DFT results

PBEsol gives AgLaCu [P4/nmm] a B0 of 58 GPa.

HSE06 gives La4S2TeSeH4 [C2/m] a B0 of 75 GPa.

HSE06 predicts that HgSnSe2 [P4/mmm] has a B0 of 59 GPa.

MACE-MPA-0 (machine-learned potential) gives ordered Sn0.25Ge0.75S0.25Te0.75 [Pm] a B0 of 31 GPa.

LDA gives ordered Sb2Te2Se0.5S0.5 [P2/m] a B0 of 41 GPa.

PBEsol gives PdCu4Sb [F-43m] a B0 of 146 GPa.

PET-OMat-S (machine-learned potential) gives WRu2In [P4/mmm] a B0 of 180 GPa.

PBEsol gives VZn3 [P63/mmc] a B0 of 127 GPa.

PBEsol predicts that MgNi2Al [P4/mmm] has a B0 of 134 GPa.

HSE06 gives BaCuSn3 [I4mm] a B0 of 50 GPa.

PBEsol gives Ca3MgN [Pm-3m] a B0 of 45 GPa.

PBEsol gives KLi2F3 [Immm] a B0 of 53 GPa.

PET-OMat-S (machine-learned potential) predicts that ordered Rb0.5K0.5ZnAs [P-3m1] has a B0 of 30 GPa.

PBEsol predicts that BaAg4As2 [R-3m] has a B0 of 70 GPa.

LDA gives BaPbSO6 [P312] a B0 of 105 GPa.

PBEsol gives CaYAuAg [F-43m] a B0 of 70 GPa.

PET-MAD-S 1.6 (machine-learned potential) predicts that In2B2P3Sb [R3m] has a B0 of 82 GPa.

PBEsol gives Y4Se3STe2 [C2] a B0 of 43 GPa.

PBEsol gives In2Ga3Al2Sb7 [R3m] a B0 of 49 GPa.

PBEsol predicts that MgHg2SSe2 [Cmc21] has a B0 of 52 GPa.

SevenNet-0 (machine-learned potential) gives La2CuAgPt4Zn4 [P2/m] a B0 of 129 GPa.

PET-OMat-S+D3(BJ) (machine-learned potential) predicts that K2SnSeTe [P21/m] has a B0 of 15 GPa.

SevenNet-0 (machine-learned potential) gives InGaAlN3 [Cm] a B0 of 164 GPa.

PET-OMAD-S (machine-learned potential) predicts that SrAgPd2Ga [I-4m2] has a B0 of 81 GPa.